First-principles data

r²SCAN+rVV10 predicts that tBuNH2 adsorbed on a free monolayer of MoS2 (coverage 0.72 × 10¹⁴ cm⁻², molecular state) has a nearest nonbonded approach of adsorbate N to surface S of 3.26 angstrom.